Computed values

According to PBE, ordered Al0.25In0.75As0.25Sb0.75 [R3m, No. 160] (remark: doubtful: it includes the strain energy of another functional's geometry) has an excess enthalpy over a mechanical mixture of P-43m Al4AsSb3 and P-43m In4AsSb3 of 8.429 meV per atom.